Computed values

| compound | symmetry | case | experiment | theory | remark | result |
|---|---|---|---|---|---|---|
| CdB₂C₈N₈ | #164 | - | - | MVS | - | calculated electronic band gap 6.33 eV |
| NiCu₃Al | #107 | pressure: 5 GPa | - | HSE06 | - | electronic density of states near the Fermi level (within about 0.2 eV) 0.304 states/eV per atom |
| Zr₃Pd₂NiAl₃ | #189 | +0.5% uniaxial deformation along [112̄0] | - | TASK | - | electronic density of states near the Fermi level (within about 0.2 eV) 0.317 states/eV per atom |
| Hf4InC2Sb | P-6m2 | - | - | PBEsol | - | electronic density of states near the Fermi level (within about 0.2 eV) 0.323 states/eV per atom |
| NbW3S3Se5 | P3m1 | at 2 GPa | - | rev-vdW-DF2 | - | electronic density of states near the Fermi level (within about 0.4 eV) 0.248 states/eV per atom |
| ScPtCuTl | #216 | - | - | HSE06 | - | electronic density of states near the Fermi level (within about 0.2 eV) 0.395 states/eV per atom; average Fermi velocity 7.335 10⁵ m/s |
| stannite Cu₂CdSnSe₄ | - | -2% uniaxial deformation along [100] | - | vdW-DF | - | strain energy 0.871 meV/atom; uniaxial stress σ (positive in tension) -0.503 GPa |
| B₇N₅P₂ | #160 | +0.75% (112̄0) biaxial strain | - | r2SCAN | - | electronic density of states near the Fermi level (within about 0.4 eV) 0.049 states/eV per atom; strain energy 1.580 meV/atom; half-trace of the in-plane stress tensor (compression negative) 5.104 GPa |
| KNa₄Br₅ | #71 | - | - | PBEsol | without LO-TO splitting | highest optical phonon frequency at Γ 186 cm⁻¹ |
| CdBeSeTe | #160 | - | - | PBEsol | - | ΔEf -0.33 eV per atom |
| TlBiSTe | R3m | - | - | SevenNet-0 (machine-learned potential) | - | bulk modulus B0 27 GPa |
| Cd₄Hf₃SnO₁₂ | #2 | +1.5% uniaxial deformation along [001] | - | r2SCAN | - | median optical transition energy 8.415 eV; strain energy 2.110 meV/atom; uniaxial stress σ (positive in tension) 3.805 GPa |
| Cr | #223 | - | Cr (phase not stated): band gap 0 eV (metallic, no gap) | MS-PBEl | - | calculated electronic band gap 0.00 eV |
| Hf₂ZnAl | #47 | - | - | HSE06 | - | electronic density of states near the Fermi level (within about 0.2 eV) 0.603 states/eV per atom; average Fermi velocity 3.607 10⁵ m/s |
| Pd₈Ag | #139 | +3.6% (001) biaxial strain | - | r2SCAN | - | electronic density of states near the Fermi level (within about 0.2 eV) 1.682 states/eV per atom; strain energy 11.82 meV/atom; half-trace of the in-plane stress tensor (compression negative) 2.839 GPa |
| Zn₃HgS₃Se | #38 | - | - | PET-OMat-S (machine-learned potential) | - | ΔEf -0.61 eV per atom |
| PAt₃ | #148 | - | - | DD-PBE0 | - | calculated minimum vertical band gap 1.773 eV |
| Sr₃WSe₆ | #12 | - | - | HSE06 | doubtful: it includes the strain energy of another functional's geometry | ΔEf -1.20 eV per atom |
| CsPrCdSe3 | Cmcm | -3% biaxial strain in the (001) plane, other dimensions held | - | PBEsol | - | electronic density of states near the Fermi level (within about 0.4 eV) 0.937 states/eV per atom; spin polarization P close to the Fermi level 99.99 %; largest local spin magnetic moment μ_spin 2.024 μB; half-trace of the in-plane stress tensor (compression negative) -1.918 GPa |
| RhCu₃Ag₂ | #38 | - | - | PET-OMat-S (machine-learned potential) | - | cell volume per atom 14.2 Å3/atom |
| PtPd₂Au | #123 | +1% (001) biaxial strain | - | r2SCAN+SOC | - | cell volume per atom 15.6 Å3/atom |
| SnBr2 | Pnma | - | band gap 3.4 eV | evGW@r2SCAN | - | calculated minimum vertical band gap 3.850 eV |
| Ru₄FeAl₃ | #123 | -1.5% uniaxial deformation along [001] | - | MS-PBEl | - | magnetization M 0.00 μB per atom |
| Cs₈SeSTe₂ | #10 | same cell size and shape as Rb₈SeSTe₂ | - | r2SCAN50 | - | calculated minimum vertical band gap 4.868 eV |
| MnTiVO4 | Cm | -0.8% biaxial strain in the (010) plane | - | r2SCAN | doubtful: the average over energy may be far from the value at the Fermi level itself, and can even change the other way | electronic density of states near the Fermi level (within about 0.2 eV) 0.196 states/eV per atom |
| CsHg₂TlTe₄ | #23 | - | - | PBEsol+D3(BJ) | doubtful: it relaxed to a cell whose proportions differ from the given one's by over 8% | calculated electronic band gap 0.61 eV |
| ReF₆ | #148 | pressure: 1 GPa | - | rVV10 | - | magnetization M 0.14 μB per atom |
| InAl₆BN₈ | #156 | - | - | HSE06 | - | calculated minimum vertical band gap 2.578 eV; orientationally averaged effective hole mass (harmonic average) 0.785 m0 |
| Mn3Se4 | P63/m | - | - | PET-OMat-S (machine-learned potential) | - | ΔEf -0.42 eV per atom |
| HgIn₂PbI₃Cl | #2 | ordered P1 structure with 47% unlike-atom pairs | - | WC | - | electron effective mass 0.28 m0 |
| Mn2Ni2PdCu | P4/mmm | - | - | r2SCAN | - | crystallographic density Dx 8.634 g/cm^3; average nearest-neighbor distance 2.518 angstrom |
| Pt₂Pd₃Ni₃ | #47 | same cell size and shape as Fe₂Pd₃Ni₃ | - | SevenNet-l3i5 (machine-learned potential) | - | Hill shear modulus 87.44 GPa; Young's modulus (Voigt–Reuss–Hill average) 238.4 GPa; ν_VRH 0.363; longitudinal acoustic velocity (polycrystalline average) 5.365 km s⁻¹; polycrystalline shear wave velocity 2.486 km s⁻¹; Debye temperature from elastic wave velocities 354.6 K |